Simulation summary

Compound & Space group & Method & Average electron effective mass [m₀] \\
\hline
monoclinic AgAs2O6 & C2/c & r²SCAN & 4.50 \\
TlGa(SeO4)2 & C2/m & r²SCAN & 0.57 \\
monoclinic YHo2Rb3Se6 & C2/m & r2SCAN+rVV10 & 0.52 \\
orthorhombic KVO6S & P212121 & r²SCAN & 1.80 \\